First-principles data

PBEsol predicts that K2PdC2 (space group P-3m1) has a V/N of 23.2 Å³/atom.

RPBE predicts that a two-dimensional (2D) nanosheet of Hf3S5Se (under an in-plane biaxial strain of +0.75%) has a calculated min. direct gap of 1.851 eV.

PBE gives CaZn3O4 (space group P3m1) a m_e* of 0.28 m0.

PBE gives ZrMoTi2Si4 (space group Pmmm) a ΔH_f of -0.42 eV atom⁻¹.

PBEsol gives CsMnCl3 (space group R-3m) (-3% uniaxial strain parallel to [1-100]) (remark: not the ground state) an avg. transverse strain ε_T of 0.819 %.

WC gives InAl3 (space group Cmmm) a V/N of 18.8 Å³/atom.

MACE-MPA-0 (machine-learned potential) gives α-Si3N4 (-1.5% equibiaxial strain in (0001)) an energy relative to the unstrained structure of 7.074 meV/atom and an average in-plane stress (tensile positive) of -7.127 GPa.

GFN1-xTB (tight binding) predicts that ordered Al0.75In0.25P (space group P-43m) (+1% equibiaxial strain in (001)) has an energy relative to the unstrained structure of 1.248 meV/atom and an average in-plane stress (tensile positive) of 0.875 GPa.

MACE-MPA-0 (machine-learned potential) predicts that InGa2P2As (space group Imm2) (+1.2% uniaxial strain parallel to [100]) has a V/N of 23.8 Å³/atom.

PBE predicts that L12 NbZn3 (space group Pm-3m) has a bulk modulus of 139 GPa.

PBE gives In4GaAlN6 (space group Cm) (+2% uniaxial strain along [001], other dimensions held) (remark: doubtful: it includes the strain energy of another functional's geometry) an energy relative to the unstrained structure of -4.701 meV/atom.

LDA predicts that HAsTe3 (space group R-3) has a wavenumber of the lowest-lying optical phonon at the Brillouin zone centre (negative if imaginary) of -688.6 cm-1.